Sc₆Ga₂N (Fm-3m, No. 225)
functional: r2SCAN
density ρ: 4.16 g/cm^3
energy relative to competing phases: 67 meV/atom
crystal binding energy relative to isolated atoms: 4.68 eV/atom
DOS at E_F: 0.88 per eV per atom

CaSbO3 (R3)
functional: r2SCAN
density ρ: 5.00 g/cm^3
energy relative to competing phases: 136 meV/atom
crystal binding energy relative to isolated atoms: 4.84 eV/atom

chalcopyrite BeSiAs2 (I-42d)
functional: r2SCAN
density ρ: 4.10 g/cm^3
energy relative to competing phases: -118 meV/atom
crystal binding energy relative to isolated atoms: 3.85 eV/atom

Zr₄GaC₂ (Cmcm, No. 63)
functional: r2SCAN
density ρ: 6.60 g/cm^3
energy relative to competing phases: 30 meV/atom
crystal binding energy relative to isolated atoms: 6.66 eV/atom
DOS at E_F: 0.47 per eV per atom